HSE06 run on HfSiO4 in I41/amd, vacancy of Si, charge -3, spin 1/2, about Cs symmetry, nucleus: Hf with 8 O at 1.97 to 2.42 Å, 2.13 Å from the atom with the most spin (remark: this charge is never the stable one; the isotropic part lacks core polarization) finished: principal component of A(¹⁷⁷Hf) with the smallest absolute value = -0.34 MHz, ¹⁷⁷Hf A-tensor eigenvalue of intermediate magnitude = -1.16 MHz, ¹⁷⁷Hf A-tensor eigenvalue of largest magnitude = 3.67 MHz
binary-encounter-Bethe (BEB) theory on Hartree-Fock orbitals with an ωB97M-V threshold run on gaseous SrH2, name: strontium dihydride (remark: not checked against measurements) finished: σ_ion (total, electron impact, 50 eV) = 6.69 Å², σ_ion (total, electron impact, 70 eV) = 6.07 Å², σ_ion (total, electron impact, 100 eV) = 5.20 Å², σ_ion (total, electron impact, 200 eV) = 3.47 Å², σ_ion (total, electron impact, 500 eV) = 1.79 Å², σ_ion (total, electron impact, 1000 eV) = 1.03 Å²